## GeS2Sc3 in Immm, #71
DFT (r2SCAN) results
square root of the a-axis mean-square displacement of S at 298 K: 0.075 Å
RMS atomic displacement (S, b axis, 298 K): 0.074 Å
u_rms of S along c at 298 K: 0.074 Å

## Cu3O12V4Y in C2/m, #12
r2SCAN+U results
square root of the a-axis mean-square displacement of V at 298 K: 0.060 Å
RMS atomic displacement (V, b axis, 298 K): 0.061 Å
u_rms of V along c at 298 K: 0.059 Å
square root of the a-axis mean-square displacement of O at 298 K: 0.070 Å
RMS atomic displacement (O, b axis, 298 K): 0.076 Å
u_rms of O along c at 298 K: 0.071 Å

## langasite Ba3Fe3NbO14Si2
r2SCAN+U results
u_rms of Ba along c at 298 K: 0.091 Å
√⟨u_⊥c²⟩ of Ba at 298 K: 0.090 Å
u_rms of Fe along c at 298 K: 0.077 Å
√⟨u_⊥c²⟩ of Fe at 298 K: 0.081 Å
u_rms of Nb along c at 298 K: 0.071 Å
√⟨u_⊥c²⟩ of Nb at 298 K: 0.084 Å

## double perovskite IrLuO6Sr2
DFT (r2SCAN) results
square root of the a-axis mean-square displacement of Sr at 298 K: 0.088 Å
RMS atomic displacement (Sr, b axis, 298 K): 0.093 Å
u_rms of Sr along c at 298 K: 0.088 Å
square root of the a-axis mean-square displacement of Lu at 298 K: 0.060 Å
RMS atomic displacement (Lu, b axis, 298 K): 0.060 Å
u_rms of Lu along c at 298 K: 0.060 Å

## BrCs3Mo2O7 in P63/mmc, #194
DFT (r2SCAN) results
u_rms of Br along c at 298 K: 0.141 Å
√⟨u_⊥c²⟩ of Br at 298 K: 0.209 Å

## Cl4CoNa2 in Pnma, #62
r2SCAN+U results
square root of the a-axis mean-square displacement of Cl at 298 K: 0.172 Å
RMS atomic displacement (Cl, b axis, 298 K): 0.171 Å
u_rms of Cl along c at 298 K: 0.153 Å

## AlN3SiSr in P21, #4
DFT (r2SCAN) results
square root of the a-axis mean-square displacement of Sr at 298 K: 0.079 Å
RMS atomic displacement (Sr, b axis, 298 K): 0.069 Å
u_rms of Sr along c at 298 K: 0.078 Å
square root of the a-axis mean-square displacement of Al at 298 K: 0.058 Å
RMS atomic displacement (Al, b axis, 298 K): 0.057 Å
u_rms of Al along c at 298 K: 0.056 Å

## In2Sb4SnZn in I-42m, #121
r2SCAN+rVV10 results
u_rms of Zn along c at 298 K: 0.130 Å
√⟨u_⊥c²⟩ of Zn at 298 K: 0.131 Å
u_rms of In along c at 298 K: 0.123 Å
√⟨u_⊥c²⟩ of In at 298 K: 0.124 Å
u_rms of Sn along c at 298 K: 0.113 Å
√⟨u_⊥c²⟩ of Sn at 298 K: 0.114 Å

## BaNiO2 in Cmcm
r2SCAN+U results
square root of the a-axis mean-square displacement of Ba at 298 K: 0.095 Å
RMS atomic displacement (Ba, b axis, 298 K): 0.079 Å
u_rms of Ba along c at 298 K: 0.130 Å
square root of the a-axis mean-square displacement of Ni at 298 K: 0.078 Å
RMS atomic displacement (Ni, b axis, 298 K): 0.081 Å
u_rms of Ni along c at 298 K: 0.088 Å

## CaNiSi2 in Cmcm
DFT (r2SCAN) results
square root of the a-axis mean-square displacement of Si at 298 K: 0.093 Å
RMS atomic displacement (Si, b axis, 298 K): 0.076 Å
u_rms of Si along c at 298 K: 0.077 Å

## Ba5In4S7Te4 in Imm2, #44
r2SCAN+rVV10 results
square root of the a-axis mean-square displacement of Te at 298 K: 0.104 Å
RMS atomic displacement (Te, b axis, 298 K): 0.120 Å
u_rms of Te along c at 298 K: 0.149 Å
square root of the a-axis mean-square displacement of S at 298 K: 0.122 Å
RMS atomic displacement (S, b axis, 298 K): 0.122 Å
u_rms of S along c at 298 K: 0.113 Å

## γ-AlH3
DFT (r2SCAN) results
square root of the a-axis mean-square displacement of Al at 298 K: 0.090 Å
RMS atomic displacement (Al, b axis, 298 K): 0.096 Å
u_rms of Al along c at 298 K: 0.088 Å
square root of the a-axis mean-square displacement of H at 298 K: 0.164 Å
RMS atomic displacement (H, b axis, 298 K): 0.173 Å
u_rms of H along c at 298 K: 0.168 Å

## BaO2Pd in Cmcm, #63
DFT (r2SCAN) results
square root of the a-axis mean-square displacement of Ba at 298 K: 0.093 Å
RMS atomic displacement (Ba, b axis, 298 K): 0.088 Å
u_rms of Ba along c at 298 K: 0.091 Å
square root of the a-axis mean-square displacement of Pd at 298 K: 0.097 Å
RMS atomic displacement (Pd, b axis, 298 K): 0.077 Å
u_rms of Pd along c at 298 K: 0.069 Å

## GeIn4Sb2Te in I-42m, #121
r2SCAN+rVV10 results
u_rms of Te along c at 298 K: 0.116 Å
√⟨u_⊥c²⟩ of Te at 298 K: 0.113 Å

## BaSeO4 in I41/a
DFT (r2SCAN) results
u_rms of Ba along c at 298 K: 0.095 Å
√⟨u_⊥c²⟩ of Ba at 298 K: 0.119 Å
u_rms of Se along c at 298 K: 0.098 Å
√⟨u_⊥c²⟩ of Se at 298 K: 0.100 Å
u_rms of O along c at 298 K: 0.136 Å
√⟨u_⊥c²⟩ of O at 298 K: 0.144 Å

## Ba4Sb2O in I4mm
r2SCAN+rVV10 results
u_rms of Ba along c at 298 K: 0.121 Å
√⟨u_⊥c²⟩ of Ba at 298 K: 0.118 Å
u_rms of Sb along c at 298 K: 0.101 Å
√⟨u_⊥c²⟩ of Sb at 298 K: 0.112 Å
u_rms of O along c at 298 K: 0.152 Å
√⟨u_⊥c²⟩ of O at 298 K: 0.100 Å

## AgF8Sr2 in Immm, #71
DFT (r2SCAN) results
square root of the a-axis mean-square displacement of Ag at 298 K: 0.102 Å
RMS atomic displacement (Ag, b axis, 298 K): 0.077 Å
u_rms of Ag along c at 298 K: 0.082 Å
square root of the a-axis mean-square displacement of Sr at 298 K: 0.096 Å
RMS atomic displacement (Sr, b axis, 298 K): 0.093 Å
u_rms of Sr along c at 298 K: 0.096 Å

## U2OsAl3 in P63/mmc
DFT (r2SCAN) results
u_rms of U along c at 298 K: 0.065 Å
√⟨u_⊥c²⟩ of U at 298 K: 0.076 Å
u_rms of Os along c at 298 K: 0.055 Å
√⟨u_⊥c²⟩ of Os at 298 K: 0.074 Å
u_rms of Al along c at 298 K: 0.073 Å
√⟨u_⊥c²⟩ of Al at 298 K: 0.075 Å

## Pd2Si in P-62m, #189
DFT (r2SCAN) results
u_rms of Pd along c at 298 K: 0.087 Å
√⟨u_⊥c²⟩ of Pd at 298 K: 0.102 Å
u_rms of Si along c at 298 K: 0.105 Å
√⟨u_⊥c²⟩ of Si at 298 K: 0.079 Å

## CuRb2S4Ta in Fddd, #70
r2SCAN+rVV10 results
square root of the a-axis mean-square displacement of Rb at 298 K: 0.161 Å
RMS atomic displacement (Rb, b axis, 298 K): 0.155 Å
u_rms of Rb along c at 298 K: 0.155 Å
square root of the a-axis mean-square displacement of Cu at 298 K: 0.099 Å
RMS atomic displacement (Cu, b axis, 298 K): 0.154 Å
u_rms of Cu along c at 298 K: 0.166 Å

## Sn(SO4)2·2H2O in P21/c
r2SCAN+rVV10 results
square root of the a-axis mean-square displacement of S at 298 K: 0.093 Å
RMS atomic displacement (S, b axis, 298 K): 0.117 Å
u_rms of S along c at 298 K: 0.092 Å
square root of the a-axis mean-square displacement of O at 298 K: 0.120 Å
RMS atomic displacement (O, b axis, 298 K): 0.140 Å
u_rms of O along c at 298 K: 0.128 Å

## HInO4Se in P-1, #2
DFT (r2SCAN) results
square root of the a-axis mean-square displacement of In at 298 K: 0.091 Å
RMS atomic displacement (In, b axis, 298 K): 0.090 Å
u_rms of In along c at 298 K: 0.091 Å
square root of the a-axis mean-square displacement of H at 298 K: 0.130 Å
RMS atomic displacement (H, b axis, 298 K): 0.244 Å
u_rms of H along c at 298 K: 0.229 Å

## Ba2YCu5S6 in C2/m
DFT (r2SCAN) results
square root of the a-axis mean-square displacement of Ba at 298 K: 0.102 Å
RMS atomic displacement (Ba, b axis, 298 K): 0.086 Å
u_rms of Ba along c at 298 K: 0.111 Å
square root of the a-axis mean-square displacement of Y at 298 K: 0.088 Å
RMS atomic displacement (Y, b axis, 298 K): 0.079 Å
u_rms of Y along c at 298 K: 0.084 Å

## Ba2O8Sn3 in C2/m, #12
DFT (r2SCAN) results
square root of the a-axis mean-square displacement of Ba at 298 K: 0.081 Å
RMS atomic displacement (Ba, b axis, 298 K): 0.087 Å
u_rms of Ba along c at 298 K: 0.090 Å
square root of the a-axis mean-square displacement of Sn at 298 K: 0.076 Å
RMS atomic displacement (Sn, b axis, 298 K): 0.067 Å
u_rms of Sn along c at 298 K: 0.065 Å